At the r²SCAN level, the Ba-Hg compound BaHg2 (space group Imma) shows an electronic density of states near the Fermi level (within about 0.4 eV) of 0.711 states/eV per atom, a shear modulus (VRH average) of 7.99 GPa, a Hill Young's modulus EH of 21.31 GPa, a Voigt-Reuss-Hill Poisson ratio ν_VRH of 0.333, a longitudinal acoustic velocity (polycrystalline average) of 1.837 km s⁻¹ and a S-wave velocity of the polycrystalline material of 0.919 km s⁻¹.
At the HSE level, the Cr-Ni-Zn compound Cr2NiZn (space group P4/mmm) shows an electronic density of states near the Fermi level (within about 0.4 eV) of 0.432 states/eV per atom and a maximum local spin moment of 3.229 μB.